DFT results

| Formula | System | Theory | Remark | As–H interatomic distance, q = +2 [Å] | Harmonic As-H stretching-mode wavenumber (q = +2) [1/cm] | Anharmonic As–H stretching frequency, charge state +2 [1/cm] | Harmonic As-D stretch wavenumber at charge state +2 [1/cm] | Anharmonic As-D LVM wavenumber, q = +2 [1/cm] |
|---|---|---|---|---|---|---|---|---|
| Si on Ga's site with added H near the interface of Al2O3 on cation-terminated In0.5Ga0.5As(001) | 3.7 Å into the In0.5Ga0.5As from interface 1, the upper cation-terminated (001) face of In0.5Ga0.5As against Al2O3 | r²SCAN | one site in one model; the passivant doesn't stay bonded at the defect; this method missed its lab check | 1.510 | 2192 | 2109 | 1561 | 1519 |